Computed values

Task: estimate the r2SCAN+rVV10 result for Ga₂V₃S₆ [#147].
Answer: volume 17 Å³ per atom

Q: What does r2SCAN+rVV10 give for HgCdSi2P4 [I-4]?
A: The shear modulus is 43 GPa and the Young's modulus is 112 GPa.

Q: What does r2SCAN+rVV10 give for SrC₃ [#6]?
A: The net magnetic moment is 0.0 μB per atom.

Q: What does r2SCAN meta-GGA give for GdSbO3 [Pnma]?
A: The net magnetic moment is 0.0 μB per atom.

Task: estimate the r2SCAN, quasi-harmonic to first order result for Mn₂BN [#187].
Answer: mean linear thermal expansion at 300 K by r2SCAN 6.2 10⁻⁶/K, mean linear thermal expansion from 300 to 1000 K by r2SCAN 8.1 10⁻⁶/K, mean Grüneisen parameter at 300 K by r2SCAN 1.68 and thermal pressure coefficient at 300 K by r2SCAN 6.17 MPa/K

Task: estimate the r2SCAN+rVV10 result for Ag₄NiTe₄ [#29].
Answer: volume 22 Å³ per atom

Q: What does r2SCAN meta-GGA give for SrScO₂ [#15]?
A: The density is 3.68 g/cm³, the energy above competing phases is 45 meV/atom, the cohesive energy is 6.02 eV/atom and the states at Fermi level is 0.08 per eV per atom.

Q: What does HSE06 hybrid DFT give for alpha-LiSiON?
A: The calculated least direct gap is 7.21 eV.

Task: estimate the r2SCAN meta-GGA result for ScTi₂Mn [#129].
Answer: net magnetic moment 0.0 μB per atom

Q: What does r2SCAN+DMFT at 600 K with a fixed double counting give for VBi3 [Cmce] (double counting: fixed, bands: r2scan, kelvin: 600)?
A: The magnetic ions' share of the states at the poorer edge of the gap by DMFT, taken as 0 if there is no gap or a wide band sets it is 0.00 %.

Task: estimate the HSE06 hybrid DFT result for Ag₂NiF₄ [#55] (remark: the magnetic order is undecided).
Answer: net magnetic moment 0.0 μB per atom

Q: What does r2SCAN+rVV10 give for Zr₃As₄ [#129] (non-spin-polarized)?
A: The density is 6.73 g/cm³, the cohesive energy is 5.45 eV/atom and the states at Fermi level is 0.322 per eV per atom.

Q: What does HSE06 hybrid DFT give for AlP3O6F6 [R-3c]?
A: The calculated band gap is 7.9 eV.

Q: What does r2SCAN meta-GGA give for OsNbO4 [Pnc2]?
A: The net magnetic moment is 0.0 μB per atom.

Q: What does r2SCAN meta-GGA give for NiInC [#143]?
A: The net magnetic moment is 0.0 μB per atom.

Q: What does r2SCAN meta-GGA give for ScInN₂ [#33]?
A: The net magnetic moment is 0.0 μB per atom.

Q: What does r2SCAN meta-GGA give for Ga₃Al₁₀O₁₇ [#63]?
A: The formation energy is -2.9 eV per atom.

Q: What does r2SCAN+rVV10 give for Ir₂WO₇ [#4]?
A: The formation energy is -1.5 eV per atom.

Q: What does r2SCAN+rVV10 give for La₂SiN₂S₂ [#20]?
A: The formation energy is -1.9 eV per atom.

Task: estimate the r2SCAN+U result for ZnNi₂GeO₅ [#194].
Answer: volume 10 Å³ per atom

Task: estimate the r2SCAN meta-GGA result for Zn3GeO5 [P2].
Answer: volume 10 Å³ per atom

Q: What does r2SCAN meta-GGA give for the Sr₃Ca₅Mn₈O₂₄ (110) surface [#26]?
A: The surface energy is 1.4 J/m².

Q: What does HSE06 hybrid DFT give for LiPN₂ [#33] (temperature: 300)?
A: The lattice thermal conductivity in its best direction at 300 K by the Boltzmann equation in HSE06 is 49.58 W/(m K), the mean lattice thermal conductivity with one isotope of each element at 300 K by the Boltzmann equation in HSE06 is 47.36 W/(m K), the share of the heat-carrying phonons' scattering that is by four-phonon collisions at 300 K by the Boltzmann equation in HSE06 is 3.4 %, the free path beyond which half of the heat is carried at 300 K by the Boltzmann equation in HSE06 is 109.2 nm, the lattice thermal conductivity along a at 300 K by the Boltzmann equation in HSE06 is 41.48 W/(m K) and the lattice thermal conductivity along b at 300 K by the Boltzmann equation in HSE06 is 47.10 W/(m K).

Task: estimate the r2SCAN meta-GGA result for the CsAuHg (001) surface [#62].
Answer: surface energy 0.2 J/m²

Q: What does r2SCAN+rVV10 give for CdBiAs [#24]?
A: The density is 7.71 g/cm³, the energy above competing phases is 67 meV/atom, the cohesive energy is 2.34 eV/atom and the states at Fermi level is 0.02 per eV per atom.

Q: What does r2SCAN meta-GGA give for CaSc₂Si₂ [#59]?
A: The net magnetic moment is 0.0 μB per atom.

Q: What does r2SCAN meta-GGA give for La₂Tc₂O₇ [#227]?
A: The net moment per magnetic atom with spins free to turn is 0.00 μB.

Q: What does r2SCAN meta-GGA give for BaRuI6 [Pmma]?
A: The volume is 45 Å³ per atom.

Task: estimate the r2SCAN+U result for TiSi2O5 [P1].
Answer: net magnetic moment 0.0 μB per atom

Task: estimate the r2SCAN meta-GGA result for Cs₂CuNbS₄ [#44].
Answer: energy to give off solid S 1.33 eV per S atom and mass that the first step gives off as S 4.7 %

Q: What does r2SCAN+U give for Fe2GaCrO6 [Cm]?
A: The density is 5.05 g/cm³.

Task: estimate the r2SCAN+U result for the (3-2-12) surface of Pb3Fe4O9 [R-3] (remark: perhaps lowered by a distortion).
Answer: surface energy 0.8 J/m²